DFT results

[r2SCAN] Fr2RbCuF6 (space group Fm-3m): avg. Bader vol. (Fr) = 37.7 Å3, avg. Bader vol. (Rb) = 23.3 Å3, avg. Bader vol. (Cu) = 7.0 Å3, avg. Bader vol. (F) = 14.9 Å3